First-principles data

Formula, Symmetry, System, Method, Remark, Result
Ti2CN, I41/amd, "Fe on Ti's site, an ordered alloy", RPBE on r²SCAN geometries, -, Fe magnetic moment 2.73 μB
(0001) face of beta-Si₃N₄ carrying 6.0 OH sites and 6.0 NH sites per nm², -, "gain peak (mostly the N-H stretch of hydrogen-bonded NH bonded to two Si) in the infrared difference spectrum (after less before, reacting groups only, field normal to the surface, 20 cm-1 line width) of the step O-H* + Hf(NMe2)4 → O-Hf(NMe2)3* + HNMe2, 1.5 nm² cell", r²SCAN+rVV10, such values missed their lab check in r2SCAN+rVV10; the product may have lower forms, harm. freq. 3528 1/cm
amorphous InGaZnO4 with 6.9 OH per nm², -, "band of the O-H stretch of hydrogen-bonded OH bonded to Ga and In (the lower in wavenumber of 2 such; one mode per cell) at the reacting site after the step O-H* + MoO2Cl2 → O-MoO2Cl* + HCl, 1.2 nm² cell", r²SCAN+rVV10, "such values missed their lab check in r2SCAN+rVV10; one small patch, and a learned potential made the glass; the product may have lower forms", harm. freq. 3275 1/cm; harmonic frequency ω of the deuterated analog (D for H) 2391 1/cm
GeO₂ glass, -, "reaction Ge-O + HBr → Ge-Br + H-O of one molecule with one Ge-O bond, at one 1.75 Å bond picked for a low transition state, with the attacked Ge bonded to 4 O, and the leaving O to 2 Ge at an angle of 127° to the bond, in the product", r²SCAN+rVV10, a learned potential made the glass, Ge–O distance for the scissile bond (attacked to departing atom) 2.92 Å; Ge(attacked)–Br(molecule) distance 2.27 Å; interatomic distance between the reacting molecule's Br and the migrating H 3.20 Å; distance between the leaving O and the transferred H 0.98 Å
Sn (elemental tin), I4₁/amd, "white-tin-type structure, in tension along [110], other stresses relaxed", r²SCAN, -, transverse strain ε_⊥ orthogonal to [001] and the load under an applied tensile strain of 15% -6.0 %
tetragonal lead titanium oxide, P4mm, Pb-site Sc, DD-RSH-CAM, less sure for a partly filled d or f shell; this method missed its lab check, transition level ε(+1/0) measured from the VBM 3.00 eV; transition level ε(+1/0) measured down from the CBM 0.86 eV
"hydroxylated anatase TiO2(001), with 4.7 terminal OH per nm²", -, "recoil ejection of H from the surface, kick along the outward normal to the H atom, which has 1 H-O bond to the surface and is outermost, 1.28 nm² cell at 0 K, one trajectory after a recoil of 5.955 eV", r²SCAN molecular dynamics, -, maximum restoring force F_max on H 5.62 eV/Å; vertical distance risen by H at the point of strongest force 0.53 Å; ejection angle from the surface normal as the H clears the surface 53 °; lateral translational energy of H upon detachment from the surface 0.31 eV; kinetic energy in the slab upon escape of the hydrogen atom 0.10 eV; maximum substrate atom displacement at the moment of H escape 0.26 Å
amorphous gallium zinc oxide with an atomic Ga:Zn ratio of 1:1, -, "Zn atom (bonded to 4 O; 2.50 Å from the defect) at an O vacancy holding two H (charge 0; as two H on metals; the missing O was bonded to 2 Ga and 1 Zn; nearest metals Ga at 1.8 Å, Zn at 2.0 Å, Zn at 3.0 Å, Zn at 3.1 Å and Ga at 3.2 Å)", HSE06 on r²SCAN geometries, such values missed their lab check; a learned potential made the glass; includes a lasting rearrangement of the glass, ⁶⁷Zn C_Q 17.0 MHz
vacant Si site near the interface of SiO₂ on 4H-SiC(11̄00), -, "1.9 Å into the 4H-SiC from interface 1, at a site bonded to 4 C", HSE06, one site in one model; this method missed its lab check, "vertical -2-to--3 level measured from the valence band maximum of 4H-SiC 3.47 eV; energy gained by relaxing the defect in charge state -3 from the geometry of charge state -2 0.45 eV; vertical -3-to--2 level measured from the valence band maximum of 4H-SiC 2.62 eV; energy gained by relaxing the defect in charge state -2 from the geometry of charge state -3 0.40 eV; total mass-weighted displacement, -2/-3 1.0 amu^½ Å"
bulk BP (F-43m) in which 1.56% of the phosphorus sites are occupied by selenium (impurity density 6.7×10²⁰ cm⁻³), -, "periodic array of neutral dopants, at the undoped r2SCAN lattice, no spin-orbit coupling", TASK on r²SCAN geometries, not checked against measurements, E_F − E_CBM 0.194 eV
gaseous Si(tBu)Cl3, -, name: (tert-butyl)trichlorosilane, binary-encounter-Bethe (BEB) theory on G0W0 levels//ωB97X-D3(BJ), not checked against measurements, total electron-impact ionization cross section Q_ion(100 eV) 23.3 Å²; total electron-impact ionization cross section Q_ion(200 eV) 18.1 Å²; total electron-impact ionization cross section Q_ion(500 eV) 10.4 Å²; total electron-impact ionization cross section Q_ion(1000 eV) 6.23 Å²
reactant-complex minimum on the gas-phase potential energy surface for the protolysis RhCl(PF₃)₂ + (CH₃)₃CNH₂ → Rh((CH₃)₃CNH)(PF₃)₂ + HCl, -, singlet, r²SCAN-D4//ωB97X-D3(BJ), not checked against measurements, "enthalpy minus the summed enthalpies of the isolated reactants, all at 298 K -166.6 kJ mol⁻¹"